Calculated properties

With rev-vdW-DF2, we obtain for the band of the wag of CH2 bonded to C and N (mixed with the umbrella of CH3 bonded to C; 2 modes per cell) at the reacting site after the step O-H* + SiMe3(NEt2) → O-SiMe2(NEt2)* + CH4 on amorphous SiO2 slab bearing 4.1 OH per square nanometer of surface (supercell cross-section 1.5 nm²) (remark: such values missed their lab check in r2SCAN+rVV10; one small patch, and a learned potential made the glass; the product may have lower forms) a harmonic vibrational frequency (intensity-weighted average) of 1361 cm⁻¹. With HSE, we obtain for a defect pair of a substitutional N impurity and a substitutional Si impurity in alpha-germanium (at the measured lattice, charge -1, Cs symmetry, local vibrational mode: the 3rd highest of 5, mainly a stretch of Ge-Si) a harmonic mode frequency ω (64-site supercell, Brillouin zone sampled at one point) of 388 cm⁻¹.